crystal; space group; case; theory; remark; isotropic hyperfine coupling constant of ¹⁷⁷Hf [MHz]; axial part (A∥ − A_iso)/2 of the ¹⁷⁷Hf hyperfine tensor [MHz]
HfSiO4; I41/amd; Cu on Hf's site, charge -2, spin 1/2, about C2v symmetry, nucleus: Hf with 8 O at 2.01 to 2.30 Å, 3.57 Å from the atom with the most spin, mean of 2 alike; PBEsol on HSE06 geometries; "hardly checked against measurements for such a metal; the isotropic part lacks core polarization"; -1.68; 0.12
monoclinic hafnium oxide; P2_1/c, monoclinic; pair made of a Sc dopant on a Hf site and a Ti dopant on a Hf site, charge 0, spin 1/2, about C1 symmetry, nucleus: Hf with 7 O at 2.03 to 2.22 Å, 2.15 Å from the atom with the most spin; HSE; "a lower, rearranged state exists; the isotropic part lacks core polarization"; -18.0; -0.69